First-principles data

Calculations on a neutral Pd-on-Ni antisite in Pd3NiGe4 in Pm (32-atom cell, from the pure elements) with GGA-PBEsol yield a defect formation energy of -0.33 eV. With DFT-LDA, we obtain for a neutral Mg interstitial in Mg5In2Ga in C2/m (32-atom cell, from the pure elements) (remark: doubtful: it includes the strain energy of another functional's geometry) a defect formation energy of 0.61 eV. With GGA-PBEsol, we obtain for the neutral K vacancy in KBaCoH6 in F-43m (36-atom cell, from the pure elements) a defect formation energy of 3.04 eV. With r²SCAN, we obtain for a neutral Te-on-Ge antisite defect in ordered CaSn0.5Ge0.5Te2 in P2/m (32-atom cell, from the pure elements) a defect formation energy of 1.40 eV. With GGA-PBEsol, we obtain for a neutral Se vacancy (site 2 of 5) in a sheet of NbMo4SSe9 (30-atom cell, from the pure elements) a defect formation energy of 2.68 eV. Calculations on a neutral Sb vacancy (site 2 of 7) in In5Al3PSb7 in Pm (32-atom cell, from the pure elements) with r²SCAN yield a defect formation energy of 2.80 eV. With r2SCAN+D3(BJ)-ATM, we obtain for the neutral Mg vacancy in MgRuO4 in Pnc2 (24-atom cell, from the pure elements) (remark: doubtful: the cell isn't fully relaxed) a defect formation energy of 6.90 eV. Calculations on the neutral Sc vacancy in LaSc2O4 in Fd-3m (56-atom cell, from the pure elements) with GGA-PBEsol (remark: doubtful) yield a defect formation energy of 1.10 eV. With rVV10, we obtain for the neutral Te vacancy (site 3 of 5) in Bi3SbSTe5 in Cm (30-atom cell, from the pure elements) a defect formation energy of 1.57 eV. With PET-OMAD-S+D3(BJ) (machine-learned potential), we obtain for a neutral Hg-on-Te antisite defect (3-fold site) in Cd2HgTe3 in C2 (24-atom cell, from the pure elements) a defect formation energy of 1.08 eV. Calculations on a neutral Ca-on-Sn antisite defect (site 3 of 3) in Ca2IrSn8 in P4/mmm (33-atom cell, from the pure elements) with PET-OMat-S (machine-learned potential) yield a defect formation energy of -0.89 eV. With r²SCAN, we obtain for a neutral Rh-on-Sc antisite (site 1 of 2) in Sc2Rh4ZnGa in P4/mmm (32-atom cell, from the pure elements) a defect formation energy of 2.95 eV. Calculations on a neutral Se vacancy (site 2 of 4) in HfZr2TaSe8 in C2/m (24-atom cell, from the pure elements) with r2SCAN+D3(BJ) yield a defect formation energy of 3.82 eV. Calculations on the neutral Te vacancy (site 5 of 5) in La4SbTe7 in P-4m2 (24-atom cell, from the pure elements) with WC (remark: doubtful: it includes the strain energy of another functional's geometry) yield a defect formation energy of 3.60 eV. Calculations on a neutral Sn-on-Ca antisite defect in CaCuSn in Pnma (24-atom cell, from the pure elements) with PET-OMat-S (machine-learned potential) yield a defect formation energy of 1.81 eV. Calculations on the neutral Sb vacancy (site 2 of 3) in Cu11Sb3 in Pm (28-atom cell, Cu-rich) with HSE (remark: doubtful: it includes the strain energy of another functional's geometry) yield a defect formation energy of 1.55 eV.